Computed values

- Ag1 Cu5 in No. 155: PET-OMat-S (machine-learned potential) bulk modulus B0 130 GPa
- Hf1 Sb1 Sc1 in No. 129: DFT (r2SCAN) bulk modulus B0 94 GPa
- Sc4PtNi2Sn in R-3m: DFT-PBEsol bulk modulus B0 115 GPa
- Cd1 In1 La1 in No. 186: PET-MAD-S 1.6 (machine-learned potential) bulk modulus B0 60 GPa
- K3Rb3H4Br2 in C2: PET-MAD-S 1.6 (machine-learned potential) bulk modulus B0 13 GPa
- CsLiZnF6 in P-31c: PET-MAD-S 1.6 (machine-learned potential) bulk modulus B0 23 GPa
- Ag1 Nb1 Si2 in No. 129: DFT-PBEsol bulk modulus B0 162 GPa
- Cu1 Ga2 P1 Se2 in No. 119: PET-MAD-S 1.6 (machine-learned potential) bulk modulus B0 68 GPa
- Al4 Co1 Cu1 in No. 12: MACE-MPA-0 (machine-learned potential) bulk modulus B0 125 GPa
- SrHfTeO6 in P312: DFT-PBEsol bulk modulus B0 95 GPa
- In5 Li1 S4 Se4 in No. 111: DFT-PBEsol bulk modulus B0 29 GPa
- Co1 Cu3 in No. 65: DFT (r2SCAN) bulk modulus B0 164 GPa
- Ga3 Sc2 in No. 71: PET-MAD-S 1.6 (machine-learned potential) bulk modulus B0 84 GPa
- NaAlSiTe4 in I-4: vdW-DF-C09 bulk modulus B0 16 GPa
- MgTi3Pt4 in R-3m: EAM (force field) bulk modulus B0 169 GPa
- Cr2 Mn1 Se6 Si1 in No. 146: MACE-MPA-0 (machine-learned potential) bulk modulus B0 64 GPa
- C3 Hf1 Ti1 W2 in No. 8: PET-OMat-S (machine-learned potential) bulk modulus B0 241 GPa
- As1 Ba4 Br5 in No. 71: MACE-MPA-0 (machine-learned potential) bulk modulus B0 20 GPa
- Ba1 Fe1 O6 Se1 in No. 149: PET-OMat-S+D3(BJ) (machine-learned potential) bulk modulus B0 95 GPa
- Ga2 S2 Se3 in No. 8: DFT-PBEsol bulk modulus B0 26 GPa
- ordered Mg0.25Cd0.75Se0.25Te0.75 in No. 156: DFT (r2SCAN) bulk modulus B0 42 GPa
- V9Ir in C2/m: PET-OMat-S (machine-learned potential) bulk modulus B0 196 GPa
- Al2 Bi2 Ca1 in No. 194, in the unit cell of CaIn2Bi2: MACE-MPA-0 (machine-learned potential) bulk modulus B0 20 GPa
- ordered GeS0.5Se0.5 in No. 160: rVV10 bulk modulus B0 33 GPa